When gaseous CH2I2 (name: diiodomethane) is calculated with r2SCAN-D4//ωB97X-D3(BJ) (remark: not checked against measurements), the IE_ad (rearranged cation structure) is 8.93 eV, the VEA is 0.37 eV and the adiabatic EA (anion relaxes to weakly associated fragments) is 1.35 eV. We ran RPBE on a single Ru adatom on Ir(111) with a quarter monolayer of S (remark: the same calculation in r2SCAN+rVV10 missed its lab check on metal adatoms; functionals disagree on its spin; the added element's arrangement is assumed) and found that its Eb of the adatom relative to the free atom (negative = bound) is -4.084 eV. When atomic F adsorbed on bare tetragonal SrTiO3(001), SrO-ended (coverage of 0.83 nm⁻²) is calculated with ωB97M-V//r2SCAN+rVV10 (remark: not checked against measurements; the real surface's reconstruction is left out), the adsorption energy E_ads (negative = exothermic) is -2.96 eV and the adsorption energy using one-half the total energy of free F₂ as the zero is -2.14 eV. When Zr on N's site in free-standing monolayer ZrNCl (β) is calculated with dielectric-dependent range-separated hybrid r2SCAN (remark: the same atoms are lower as another defect; such values missed their lab check), the charge-state transition level (+2/+1) referenced to the VBM is 2.07 eV, the charge-state transition level (+2/+1) under the CBM is 1.81 eV and the Fermi-level position of the +2/+1 charge-state transition, with the vacuum level as zero is -5.90 eV. When an isolated neutral N–La atom pair (energies in the center-of-mass system, collision at zero impact parameter, lowest state found) is calculated with scalar-relativistic r2SCAN (remark: not checked against measurements; r2SCAN's free La atom has a configuration that isn't the lowest in CCSD(T)), the r_min(E = 1 eV) is 1.366 angstrom, the r_min(E = 3 eV) is 1.331 angstrom, the r_min(E = 10 eV) is 1.242 angstrom, the r_min(E = 30 eV) is 1.105 angstrom and the r_min(E = 100 eV) is 0.901 angstrom. When Mg-substituted polar orthorhombic Hf₀.₅Zr₀.₅O₂ with Mg on 3.12% of cation sites and 1.56% of the O sites vacant to compensate it (no applied stress, one quasirandom Zr₁₆Hf₁₅MgO₆₃ supercell, single-domain homogeneous reversal, Pbcm-mediated, O crossing from one side of the cation planes to the other) is calculated with r2SCAN+rVV10, the cell volume per cation at the saddle point is 32.79 Å3 and the calculated E_gap (at the transition state) is 3.91 eV. When Co(CH₃N(CH₃)CH₂CHN(CH₃)CH₃)* → Co* + CH₃N(CH₃)CH₂CHN(CH₃)CH₃* on Co(0001) is calculated with harmonic transition-state theory on optB88-vdW//rev-vdW-DF2 (remark: the same calculation in rev-vdW-DF2 missed its lab check on barriers), the base-10 logarithm of the forward reaction rate constant in s⁻¹ at 200 °C is 3.7, the base-10 logarithm of the forward reaction rate constant in s⁻¹ at 300 °C is 5.4, the base-10 logarithm of the forward reaction rate constant in s⁻¹ at 400 °C is 6.5 and the base-10 logarithm of the per-site reverse rate constant in s⁻¹ at 300 °C and unit coverages is 7.0. We ran ωB97X-D3(BJ) on gaseous AsCl2(NHtBu)⁻ (doublet, anion of: (tert-butylamino)dichloroarsine) and found that its min. As-Cl distance (centre to ligand) is 2.428 angstrom, its longest center-to-ligand As–Cl distance is 2.590 angstrom, its As–N separation is 1.836 angstrom, its chlorine–arsenic–chlorine angle is 178 degrees, its smallest ∠(Cl–As–N) is 85 degrees and its maximum Cl–As–N valence angle is 94 degrees. We ran r2SCAN+rVV10//rev-vdW-DF2 on VSi₂(112̄1) surface (P6₂22) (outer planes as cut: VSi2/Si/VSi/VSi2 at depths of 0.0/0.3/0.4/1.8 Å) (remark: not checked against measurements) and found that its work function is 4.52 eV. Experiment gives VSi2 (P6222) a work function of 3.2 eV (298 K). We ran r2SCAN meta-GGA on a freestanding 0.67-nm-thick (110)-oriented thin film of Mo (Im3̄m) (slab of 3 atomic layers, ordered Cl adlayer (7.1 atoms/nm²) on the top surface) and found that its adsorption height of Cl relative to the highest film atom is 1.85 angstrom and its shortest Cl(ads)–Mo interatomic distance is 2.46 angstrom. When an isolated slab with 16 metal-atom layers built from bulk ferroelectric Pca21 HfO₂ in the (101) orientation (polar axis [001], no adsorbates, faces labeled by the initial (as-cut) polarization direction) is calculated with r2SCAN+rVV10 (remark: not checked against measurements; the film left that phase as it relaxed, and what it became depends on the search; the phase may yet survive in DFT; a lower form may have been missed; the k-mesh can miss a band edge), the ionisation energy of the positively polarised face is 5.47 eV, the IP (P⁻ surface) is 5.79 eV, the EA (positive polar face) is 2.17 eV, the electron affinity of the negative polar surface is 2.49 eV and the calculated E_gap (counting any surface states) is 3.30 eV. We ran CCSD(T)//PBE0-D3(BJ) on the gas-phase reaction TiCpH(OMe)2 → TiCp(OMe) + MeOH (remark: not checked against measurements; the saddle lies below the separated products; the products need a change of spin) and found that its ΔH^‡(298 K), single step is 220.7 kJ mol⁻¹. We ran HSE06 ΔSCF on r2SCAN geometries on an O atom (neighbours Zn at 1.91 Å (which has 4 O), Zn at 1.93 Å (3 O), In at 2.19 Å (5 O), In at 2.41 Å (6 O); 3.43 Å from the defect) at an O vacancy (charge +2; the missing O was bonded to 2 In and 1 Zn; nearest metals In at 2.0 Å, In at 2.1 Å, Zn at 2.8 Å, Zn at 3.3 Å and Zn at 3.5 Å) in indium zinc oxide (amorphous, 1 In per 1 Zn) (remark: not checked against measurements; a learned potential made the glass; without the cell's charged background, about 0.2 eV higher per unit of positive charge) and found that its O 1s XPS binding energy shift vs. the mean over O atoms in the defect-free film is 0.45 eV. We ran rev-vdW-DF2 on SiH₂ on Co/Si-terminated CoSi₂(110) (remark: this method missed its lab check) and found that its ΔE_form (ref. SiH₄(g) and H₂(g)) is -0.74 eV. We ran ωB97X-D3(BJ) on gaseous ZrEtCl⁺ (doublet, cation of: chloro(ethyl)zirconium) and found that its r(Zr-C) (center to ligand) is 2.114 angstrom, its Zr–Cl separation is 2.276 angstrom and its C–Zr–Cl angle is 110 degrees. When CCHCCH₂O(ads) → CCHCCHO(ads) + H(ads) on the Ru(101̄1) surface is calculated with RPBE//rev-vdW-DF2 (remark: not checked against measurements), the surface reaction energy ΔE, each adsorbate in its own cell is -0.45 eV. We ran r2SCAN-D4//ωB97X-D3(BJ) on the gas-phase electron-impact dissociative ionization SiF₄ + e⁻ → F⁺ + SiF₃ + 2e⁻ (remark: not checked against measurements) and found that its thermochemical threshold at 0 K is 24.37 eV. We ran r2SCAN + Boltzmann transport with a constant mean free path on V3Ga2N (P4132) (r2SCAN structure) (remark: not checked against measurements; a lower, magnetic state may exist) and found that its three-axis average of the transverse orbital MR at a field-mean free path product of 100 T nm is 5.0 %, its three-axis average of the transverse orbital MR at a field-mean free path product of 1000 T nm is 120 %, its longitudinal orbital MR ratio [ρ(B) − ρ(0)]/ρ(0) at Bℓ = 100 T nm, three-axis mean is 1.6 % and its longitudinal orbital MR ratio [ρ(B) − ρ(0)]/ρ(0) at Bℓ = 1000 T nm, three-axis mean is 20 %. When dissociative ionization of gaseous Mo(CO)₅(OH₂) to Mo(CO)₅⁺ + H₂O + 2e⁻ by electron impact is calculated with ωB97M-V//ωB97X-D3(BJ) (remark: not checked against measurements; far from the other functionals), the thermochemical threshold at 0 K is 8.60 eV. We ran r2SCAN meta-GGA on the (101) twin boundary in MnP-type NiSi (remark: a lower structure may exist) and found that its distance from the center of the largest interstitial hole to the nearest nucleus is 2.06 angstrom. When the etch step *Ta + *OH + HF(g) → *Ta-F + H2O(g) (HF turning OH into H2O) on amorphous Ta₂O₅ with a surface OH concentration of 4.7 × 10¹⁴ cm⁻² (at a site with one Ta that starts bonded to O at 1.88, O at 1.93, O at 1.98, O at 2.01, O at 2.02 and O at 2.14 Å, 1.27 nm² cell) is calculated with rev-vdW-DF2//r2SCAN+rVV10 (remark: not checked against measurements; a higher saddle may lie on the way; one patch of a glass that a learned potential made; the saddle covers only a later part of the step; the saddle covers only part of the step; the surface is metastable, as it has a lower form), the activation energy of the reverse reaction starting from the adsorbed products is 0.29 eV. When substitutional hydrogen on the phosphorus site (H_{P}) in zinc blende InP is calculated with DD-RSH-CAM, the most positive stable charge is 2 e and the lowest stable charge state is 0.00 e. When the first intermediate in the aqueous cleavage of the Al-O bond of Al(OH)F(H2O)-OAl(OH)2(H2O) (a cluster model of Al2O3) by HF2⁻ (3 further explicit waters, etchant at 1 mol/L, a path on which the metal first binds the new group; at this point: with the bond whole and a new group other than water on the metal) is calculated with B3LYP-D4/C-PCM, the aluminum–oxygen separation along the bond to the leaving group is 1.918 angstrom. When Hf substituting for Zr at the 180° domain wall on (110) in ferroelectric orthorhombic (Pca2_1) Hf₀.₅Zr₀.₅O₂ (with the tetragonal pattern reversed and the polar layers in register, cations ordered in planes that alternate along c, charge 0, defect at (0.5, 0, 0.5) of the non-polar parent's cell, one defect per 74 Å² of wall, wall moving with oxygen crossing the cation plane) is calculated with PBEsol on r2SCAN+rVV10 geometries (remark: not checked against measurements; depends on the cell's width), the barrier to the wall stepping through the defect in the more favourable direction is 0.226 eV, the ΔE‡ of the domain-wall step through the defect, harder direction is 0.255 eV, the Ea for domain-wall motion past the defect (overall, easy direction) is 0.270 eV, the largest overall uphill energy for the domain wall to get past the defect, harder of the two directions is 0.276 eV and the clean-wall barrier for an equal wall area is 0.256 eV. When a free-standing 0.5 nm thick (100) film of Ta (Im-3m) (3 atomic layers) is calculated with PBEsol + non-self-consistent spin-orbit coupling on rescaled r2SCAN geometries, the DOS at EF is 0.949 states/(eV atom). When a Si atom (in Cl3Si; bonded to 3 Cl, and to O of the surface) of the adsorbed product of the step O-H* + SiCl4 → O-SiCl3* + HCl on hydroxylated α-Al2O3(0001), with 15.3 bridging OH per nm² (coverage 0.73 per nm²) is calculated with PBEsol ΔSCF on r2SCAN+rVV10 geometries (remark: not checked against measurements; the product may have lower forms), the Si 2p3/2 BE shift from Si with 4 bonded Cl neighbors in SiCl₄ vapor is -2.43 eV. When substitutional nickel on the carbon site (Ni_{C}) in 4H-SiC (P6₃mc) (4H, C k site, +2 charge state, off-center Ni, resembling a vacancy–interstitial pair, free-carrier scattering neglected, defect concentration 1×10²⁰ cm⁻³) is calculated with PBEsol (partly with r2SCAN force constants) + T-matrix and Boltzmann transport (remark: the same calculation in r2SCAN missed its lab check on dopants that give free carriers; from a small supercell, whose images affect the defect strongly), the average defect scattering rate of 2 THz phonons from mass contrast alone is 0.26 ns⁻¹, the average defect scattering rate of 3 THz phonons from mass contrast alone is 1.6 ns⁻¹, the average defect scattering rate of 4 THz phonons from mass contrast alone is 6.9 ns⁻¹, the average defect scattering rate of 6 THz phonons from mass contrast alone is 100 ns⁻¹, the average defect scattering rate of 8 THz phonons from mass contrast alone is 93 ns⁻¹ and the average defect scattering rate of 12 THz phonons from mass contrast alone is 50 ns⁻¹. When gaseous MoOCl(OH) (name: chloro(hydroxo)oxomolybdenum) is calculated with ωB97M-V without VV10//ωB97X-D3(BJ) (remark: not checked against measurements), the static electronic polarizability (αxx + αyy + αzz)/3 is 8.91 Å3. When substitutional tantalum on the gallium site (Ta_{Ga}) in α-GaN (μ_tot(q = +2) = 0 μB, μ_tot(q = +1) = 1 μB) is calculated with r2SCAN meta-GGA (remark: one charge would lose its carrier to a band; this method missed its lab check), the charge-state transition level (+2/+1) referenced to the VBM is 2.46 eV and the charge-state transition level (+2/+1) under the CBM is -0.10 eV. We ran r2SCAN+rVV10 on the reaction Al-O + H2O → Al-OH + H-O of one molecule with one Al-O bond in Al₂SiO₅ (amorphous) (breaking one 1.7 Å bond picked so that both TS and product lie low in energy, where the target Al has 4 bonds to O and the outgoing O has 2 to Al meeting at 126°) (remark: this method missed its lab check on reaction energies; a learned potential made the glass; other bonds change too; the search is unsure in glasses with a metal; the attacked bond doesn't fully break) and found that its ΔrE relative to the infinitely separated molecule and glass, negative if exoergic is -1.88 eV. We ran scalar-relativistic CCSD(T) on an isolated neutral B–Ni atom pair (energies in the center-of-mass system, collision at zero impact parameter, lowest state found) (remark: not checked against measurements) and found that its r_min(E = 1 eV) is 1.245 angstrom, its r_min(E = 3 eV) is 1.183 angstrom, its r_min(E = 10 eV) is 1.046 angstrom, its r_min(E = 30 eV) is 0.874 angstrom, its r_min(E = 100 eV) is 0.678 angstrom and its r_min(E = 300 eV) is 0.501 angstrom. We ran harmonic transition-state theory on RPBE//rev-vdW-DF2 on the decomposition of the OH adsorbate to H and O adatoms on mixed Co/Si-terminated CoSi(100) and found that its base-10 logarithm of the forward reaction rate constant in s⁻¹ at 200 °C is 1.9, its base-10 logarithm of the forward reaction rate constant in s⁻¹ at 300 °C is 3.8, its base-10 logarithm of the forward reaction rate constant in s⁻¹ at 400 °C is 5.2 and its base-10 logarithm of the per-site reverse rate constant in s⁻¹ at 300 °C and unit coverages is 6.5.